Simulation summary

According to r2SCAN on r2SCAN+rVV10 geometries, a free-standing (001) film of 6 cation layers cut from tetragonal (P42/nmc) ZrO2 (indexed on a 3.6 × 3.6 × 5.2 Å cell, bare) (remark: not checked against measurements) has a surface energy (mean of both faces) of 1.39 J/m2, an energy relative to the bulk monoclinic (P21/c) phase of 452.0 meV per cation, an energy of the crystal that it was cut from relative to the bulk monoclinic (P21/c) phase of 79.8 meV per cation and a magnitude of the difference between its faces' vacuum levels of 0.00 eV.
According to HSE06 ΔSCF, an O atom (bonded to 2 Si at 1.62 to 1.64 Å with an angle of 127°; 2.3 Å from the defect's centre; 2.3 Å into the amorphous SiO2 from the interface) at an O vacancy (charge 0; 0.6 Å into the amorphous SiO2 from the interface) in a stack of SiO₂ on (110) silicon (remark: atoms' shifts narrowly missed their lab check; one small model of the interface) has a core-level O 1s binding-energy shift (relative to the mean line inside the amorphous SiO2 without the defect) of -0.50 eV.
At the rev-vdW-DF2 level, Si-terminated NiSi₂(111) with one Si atom in the surface plane replaced by Hf (remark: this method missed its lab check on pure metals) shows a substitution energy (Hf taken from solid Hf, Si returned to solid Si) of 0.50 eV and a segregation energy (from the like site 4.6 Å deep, negative if this site is favored) of 0.47 eV.
According to ωB97M-V//ωB97X-D3(BJ), gaseous NiCpH⁻ (anion of: (cyclopentadienyl)hydridonickel) has a ground-state spin multiplicity of 2.
At the PBEsol (partly with r2SCAN force constants) + T-matrix and Boltzmann transport level, Au on Zn's site in ZnInGaO4 [R3m] (ordered model, charge +1, no free-carrier scattering, averaged over directions) (remark: the same calculation in r2SCAN missed its lab check on dopants that give free carriers; the defect's scattering is probably a little low; the real, disordered material conducts heat much less well) shows a threshold defect concentration (lowering the lattice thermal conductivity at 300 K by 10%) of 1.7e+19 cm⁻³ and a threshold defect concentration (lowering the lattice thermal conductivity at 300 K by 50%) of 3.9e+20 cm⁻³.
At the transition-state theory on rev-vdW-DF2//r2SCAN+rVV10 level, the ligand transfer F* + SiHCl(CH3)2 → Cl* + SiHF(CH3)2, which hands Cl to a top Hf atom (originally bonded to 5 F and 1 O) on amorphous-phase HfO₂, θ(F) = 6.7 nm⁻² (in-plane supercell area: 1.19 nm2) (remark: r2SCAN+rVV10 missed its lab check on barriers; a higher saddle may lie on the way; one patch of a glass that a learned potential made; the barrier may be largely the molecule's release from another site; the surface is metastable, as it has a lower form) shows a log10 of the rate of crossing the barrier in s⁻¹ (from the gas at 1 Torr, per free site, 150 °C) of -2.6, a log10 of the rate of crossing the barrier in s⁻¹ (from the gas at 1 Torr, per free site, 250 °C) of -2.0, a log10 of the rate of crossing the barrier in s⁻¹ (from the gas at 1 Torr, per free site, 350 °C) of -1.6, a log10 of the rate constant of crossing the barrier in s⁻¹ (from the adsorbed state, 150 °C) of 0.0, a log10 of the rate constant of crossing the barrier in s⁻¹ (from the adsorbed state, 250 °C) of 2.3 and a log10 of the rate constant of crossing the barrier in s⁻¹ (from the adsorbed state, 350 °C) of 3.9.
According to PBE0-D3(BJ)//ωB97X-D3(BJ), the gas-phase ion-pair formation e⁻ + AsEt2 → AsEt⁻ + C2H5⁺ + e⁻ (remark: not checked against measurements) has a thermochemical threshold energy at 0 K of 9.80 eV.
At the harmonic transition-state theory on rev-vdW-DF2 level, the reaction Co(cyclo[C(CHCH3)CHCHCHCH])* → Co* + cyclo[C(CHCH3)CHCHCHCH]* on Al/Co-terminated CoAl(110) (remark: this method missed its lab check on barriers; the program warned about an electronic state; the barrier may be far too high, as the path may not begin at the reactant's lowest pose) shows a log10 of the forward rate constant in s⁻¹ (200 °C) of 3.3, a log10 of the forward rate constant in s⁻¹ (300 °C) of 5.0, a log10 of the forward rate constant in s⁻¹ (400 °C) of 6.2 and a log10 of the backward rate constant in s⁻¹ (300 °C, per site at unit coverages) of 8.7.